(111) cleavage through a layer of substitutional Li on Ir sites in cubic Ir in Fm-3m, cubic (3.91 Li per nm² or 1 per 4 primitive cells of the plane, neutral cell, cut between atomic planes 2.22 Å apart) was studied in r2SCAN (remark: not checked against measurements), where its change in unrelaxed cleavage energy per Li atom with respect to the pristine crystal equals 0.16 eV, its maximum traction under rigid separation equals 40.7 GPa and its relative change in maximum cleavage stress compared with the pristine crystal equals -4.2 %.